First-principles data

Task: estimate the HISS+SOC result for FeCoNi4S8 (I-4m2) (remark: doubtful: the run may have ended in a false, metastable or unconverged electronic or spin state).
Answer: DOS within ~0.4 eV of EF 0.355 states/eV per atom

Task: estimate the DFT-PBEsol result for a Sc-for-Ti substitution in tetragonal Mg2 Pd9 Ti1 (P4/mmm, No. 123) (substituted fraction x = 1/4).
Answer: DOS within ~0.4 eV of EF 0.843 states/eV per atom

Q: What does DFT-HSE06 give for CaMnOS (Cmc21) (remark: not the ground state)?
A: The volume per atom is 18.6 Å^3/atom.

Task: estimate the PET-OMat-S (machine-learned potential) result for a P-for-Te substitution (next to 3 Ag and 3 Sb) in rhombohedral Ag4 Ge1 Sb3 Te8 (R-3m, No. 166) (substituted fraction x = 1/16).
Answer: substitution energy E_sub 0.68 eV

Task: estimate the DFT-HSE06 result for Si substituting for P in LaPS (Pnma) (12.5% Si) (remark: doubtful: the run may have ended in a false, metastable or unconverged electronic or spin state).
Answer: theoretical HOMO-LUMO energy gap ΔEHL 0.000 eV, total magnetization of the cell 0.500 Bohr magnetons and highest spin magnetic moment among all atomic sites 0.100 Bohr magnetons

Task: estimate the DFT-r2SCAN result for a neutral Sb vacancy (next to 4 Al) in monoclinic ordered In0.375Al0.625P0.75Sb0.25 (Cm, No. 8) (48 atoms per supercell, pure elements as reference).
Answer: E_form 2.09 eV

Task: estimate the DFT-r2SCAN result for orthorhombic Au2 Cu3 (Immm, No. 71).
Answer: volume per atom 14.0 Å^3/atom

Q: What does DFT-PBEsol give for Na substituting for Ca in CaAg2In2 (Fmmm) (1 in 6)?
A: The DOS within ~0.4 eV of EF is 0.439 states/eV per atom.

Q: What does DFT-HSE06 give for orthorhombic ordered ScFe2Si0.5Ge0.5C (Amm2, No. 38)?
A: The formation energy per atom is 0.08 eV atom⁻¹.

Q: What does DFT-r2SCAN give for Co8Ga (I4/mmm)?
A: The S-wave velocity of the polycrystalline material is 3.147 km/s and the θD from elastic constants is 469.1 K.

Q: What does DFT-HSE06 give for monoclinic Si17 V9 Zn1 (C2, No. 5)?
A: The DOS within ~0.4 eV of EF is 0.311 states/eV per atom.

Task: estimate the PET-OMat-S (machine-learned potential) result for Co6Ge2Si (P-62m).
Answer: single-crystal elastic constant C44 94.83 GPa, ω_max(Γ) of the simulation cell 377.0 cm⁻¹, Voigt-Reuss-Hill Poisson ratio ν_VRH 0.300, speed of sound (longitudinal, polycrystalline) 5.830 km/s, S-wave velocity of the polycrystalline material 3.117 km/s and θD from elastic constants 459.5 K

Task: estimate the TASK result for the (100) surface of Hf2CuGe2 (C2/m) (8.9 Å film).
Answer: workfunction 3.79 eV

Q: What does r2SCAN+SOC give for the (100) surface of Pd4Cu3In2 (C2/m) (8.0 Å film) (remark: doubtful: it includes the strain energy of another functional's geometry)?
A: The surface energy σ is 1.43 J m⁻².

Task: estimate the DFT-HSE06 result for cubic O8 Si1 Sn6 (F-43m, No. 216).
Answer: formation energy per atom -1.54 eV atom⁻¹

Q: What does DFT-PBEsol give for an Au-for-Pt substitution in tetragonal Ga3 Pt1 Sr1 (I4mm, No. 107) (substituted fraction x = 1/5)?
A: The DOS within ~0.4 eV of EF is 0.415 states/eV per atom.

Q: What does r2SCAN+D3(BJ)-ATM give for a neutral Zn vacancy in tetragonal Li1 Rb1 Se2 Zn1 (I-4m2, No. 119) (25 atoms per supercell, pure elements as reference)?
A: The E_form is 3.70 eV.

Q: What does MACE-MPA-0 (machine-learned potential) give for a neutral Pt vacancy (site 4 of 4) in tetragonal Pt9 Sn1 Zn2 (P4/mmm, No. 123) (24 atoms per supercell, pure elements as reference)?
A: The E_form is 0.90 eV.

Q: What does DFT (LDA) give for a Si-for-Ga substitution (site 2 of 6) in trigonal As5 Ga6 Sb1 (P3m1, No. 156) (substituted fraction x = 1/18)?
A: The theoretical HOMO-LUMO energy gap ΔEHL is 0.000 eV.

Q: What does DFT-PBEsol give for rhombohedral C4 Cr1 Nb2 Zr1 (11-20) (R3m, No. 160) (7.9 Å thin film)?
A: The surface energy σ is 2.89 J m⁻².

Task: estimate the SevenNet-l3i5 (machine-learned potential) result for rhombohedral Ba1 Cu1 Sr2 (R-3m, No. 166).
Answer: formation energy per atom 0.00 eV atom⁻¹

Task: estimate the PET-OMat-S (machine-learned potential) result for the (100) surface of YbNi2Ge2 (I4/mmm) (6.0 Å film).
Answer: surface energy σ 1.42 J m⁻²

Task: estimate the DFT-r2SCAN result for a neutral Cu vacancy in TiNi5Cu2 (I4/mmm) (32-atom cell, from the pure elements).
Answer: E_form 1.53 eV

Task: estimate the DFT-r2SCAN result for tetragonal Ge1 Nb1 Ti1 (P4/nmm, No. 129).
Answer: theoretical E_gap 0.00 eV